r2SCAN on HSE06 geometries run on monoclinic ZrO2, defect pair of substitutional Ge on the Zr site and the O self-interstitial (Ge_Zr–O_i), charge +1, spin 1/2, about C1 symmetry, nucleus: Zr with 8 O at 2.07 to 2.83 Å, 2.21 Å from the atom with the most spin finished: C_Q(⁹¹Zr) = 27.5 MHz, local spin population from Voronoi analysis = -0.002 electrons